Compound; Space group; System; Theory; Remark; Result
bilayer of α-In2Se3-type In2S3 (fourfold side down) on α-In2Se3-type In2S3 (fourfold side up) midway between AcBbA BcCaB and AcBbA CaAbC stacking; -; compressive normal stress of 4 GPa across the layers, letters run bottom to top, capital letters denote anions; optB86b-vdW; "not checked against measurements; a layer's own planes slip at some shifts, so it may keep its form only by symmetry"; "energy (enthalpy) relative to AcBbA BcCaB stacking 62.23 meV per unit cell; vertical distance between the nearest atomic planes of adjacent layers 2.640 Å"
α-cristobalite SiO2(101) with 4.9 single silanols per nm²; -; "etch step (*O)HfF3 + H2O(g) → *OH + HfF3(OH)(g) (H2O breaking the last Hf-O back bond; once the site has reacted with 2 HF; Hf in place of the reacting Si atom; the site also has a dative bond to *OH), 1.63 nm² cell"; r2SCAN+rVV10; the reference surface relaxed to a lower form; "highest occupied level of the slab relative to the vacuum level before reaction -8.51 eV; lowest unoccupied level of the slab relative to the vacuum level before reaction -1.92 eV; position of the slab's highest occupied electronic level after the step and loss of any gaseous product (vacuum level set to zero) -8.13 eV; E_LUMO of the reacted slab (E_vac = 0, any gas product removed) -1.61 eV"
2H-MoS2 (space group P63/mmc) with P replacing 1.56% of the S atoms (5.8×10²⁰ cm⁻³); -; bulk layered material, ordered neutral dopants, lattice constants fixed at pristine r2SCAN+rVV10 values, SOC neglected; r2SCAN on r2SCAN+rVV10 geometries; not checked against measurements; "Fermi level position below the valence band maximum 0.285 eV; Fermi level position below the conduction band minimum 1.264 eV"
YF3(010); -; reaction Y* + 3 F* + 2 PMe3(g) → Y vacancy + YF3(PMe3)2(g) at a top Y atom (originally bonded to 8 F), 1.66 nm² cell; ωB97M-V//r2SCAN+rVV10; not checked against measurements; overall ΔE per removed atom 4.65 eV
amorphous In-Ga oxide (In:Ga = 1:1); -; "Ga atom (neighbours O at 1.92, 1.94 and 2.05 Å; H at 1.70 Å; nearest metal Ga at 2.54 Å; 1.7 Å from the defect) at an O vacancy holding one H (charge -1; as H on metal; the missing O was bonded to 2 In and 2 Ga; nearest metals Ga at 1.9 Å, In at 2.1 Å, In at 2.2 Å, Ga at 2.3 Å and Ga at 3.6 Å)"; HSE06 ΔSCF on r2SCAN geometries; "not checked against measurements; a learned potential made the glass; metals trap two of the electrons, and in HSE06 such forms are almost never as stable as charge +1; without the cell's charged background, about 0.2 eV higher per unit of positive charge"; core-electron binding energy shift ΔCEBE of Ga 2p from the Ga mean in the defect-free film -0.78 eV
(111)-oriented diamond with hydrogen termination (one H per topmost C); -; "band of the antisymmetric N-C stretch of CH3 bonded to N (mixed with the rock of CH3 bonded to N; 3 modes per cell) at the reacting site after the step C-H* + Hf(NMe2)4 → C-Hf(NMe2)3* + HNMe2, cell covering 0.9 square nanometres"; GGA-PBEsol; "not checked against measurements; the product may have lower forms; rough, from few k-points"; IR intensity per cell summed over both in-plane directions 160 km/mol
monoclinic HfO2 with a fluorinated (001) face carrying bridging fluorine at an areal density of 7.6 nm⁻²; -; "surface Hf atom (bonded to 4 O and 2 F, and to N of the adsorbate; 0.9 Å below the adsorbate-free surface's top heavy atom) beside reacted trisilylamine (split into H6NSi2 (on Hf) and SiH3 (on O)), areal coverage of 0.95 per square nanometer"; r2SCAN ΔSCF on r2SCAN+rVV10 geometries; "its lab check passed, but had no case like this; one of several forms of this termination; the surface is metastable, as it has a lower form; other products may be lower; less sure for a transition metal in a compound"; "Hf 4f7/2 chemical shift referenced to the substrate's own Hf 4f7/2 line 0.27 eV; Hf 4f7/2 XPS shift due to initial-state effects, measured from the substrate's own peak 0.17 eV; final-state contribution to the Hf 4f7/2 core-level shift relative to the substrate peak 0.10 eV"
O at the Al(111)/TiN(111) coincidence interface with Ti-terminated TiN; -; one solute per 0.90 nm² of interface, lattice-matched at 13:12 surface cells with a 16.1° twist, mismatch strain of -1.7% and -1.7% taken up by TiN; GGA-PBEsol; "not checked against measurements; an idealized interface, with no sites tried inside the TiN"; minimum segregation energy over all sites, relative to an interstitial site in bulk Al (negative if bound) -0.44 eV
substitutional N on an O site near the amorphous Al2O3/amorphous InGaZnO4 interface; -; 1.8 Å deep in the a-InGaZnO4 layer measured from interface 2, bonded to 2 In and 2 Zn; HSE; "one site in one model; shallow levels aren't counted; includes a wider rearrangement of the stack; a more oxidized form may be more stable"; "most stable defect charge state with the Fermi energy at the amorphous InGaZnO4 valence-band edge 5 e; stable charge state with the Fermi level at the conduction band minimum of a-InGaZnO4 -1 e"
the reaction CH3OH* → CH2OH* + H* on Al-terminated Ni2Al3(10-11); -; -; optB88-vdW//rev-vdW-DF2; not checked against measurements; reaction energy with each species adsorbed separately -0.58 eV
amorphous Ga-Zn-O with Ga:Zn = 5:1; -; "H atom (neighbours Ga at 1.55 Å (which has 3 O), Zn at 2.23 Å (4 O); nearest O at 2.40 and 2.64 Å) at an O vacancy holding one H (charge -1; as H on metal; the missing O was bonded to 3 Ga and 1 Zn; nearest metals Ga at 1.6 Å, Ga at 1.7 Å, Ga at 2.3 Å, Zn at 2.6 Å and Ga at 3.4 Å)"; HSE06 on r2SCAN geometries; "such values missed their lab check, which had only other elements; a learned potential made the glass; metals trap two of the electrons"; "²H quadrupolar coupling constant (C_Q) 0.086 MHz; η_Q 0.05"
zinc-blende GaP; F-43m, #216; Ga on the P site, charge -1, spin 1/2, about Cs symmetry, nucleus: Ga with 1 Ga at 2.36 Å and 3 P at 2.36 to 2.40 Å, 2.36 Å from the atom with the most spin, mean of 2 alike; DD-PBE0 on HSE06 geometries; -; Voronoi spin population of the atom 0.034 electrons
gas-phase addition MoOCl4 + SiH3N(CH3)2 → Mo(N(CH3)2)(SiH3O)Cl4; -; -; PBE0-D3(BJ)//ωB97X-D3(BJ); not checked against measurements; ΔH‡(298 K) relative to separated reactants on the singlet surface 65.4 kJ mol⁻¹
third transition state in the aqueous oxidation of the Si-H bond of SiH(GeH3)(OH)-H (a cluster model of SiGe) by peracetic acid; -; "3 further explicit waters, etchant at 1 mol/L, multistep oxidation; at this point: H-O forms, Si-H breaks, O-O breaks and 3 H transfers"; B3LYP-D4/C-PCM; -; "Si–H_LG distance (LG: leaving group) 1.586 Å; abs(ν_imag) 587 cm^-1"
gas-phase dissociative ionization e⁻ + CuCl(PMe3) → CuCl⁺ + PMe3 + 2 e⁻; -; -; CCSD(T)//ωB97X-D3(BJ); not checked against measurements; thermodynamic threshold energy at 0 K 12.59 eV
reaction Rh(Me-amd)(CO)2* → Rh(CO)2* + Me-amd* on Rh(111) precovered with 1.9 Me-amd per nm²; -; 1.57 nm² cell, Me-amd: N,N'-dimethylacetamidinate; rev-vdW-DF2; "this method missed its lab check on clean surfaces' barriers; the saddle has no imaginary mode on a rigid slab; the saddle is mainly another motion than the bond's breaking"; "activation energy from the adsorbed reactant 0.09 eV; transition-state energy referenced to the vapour-phase reactant -3.26 eV"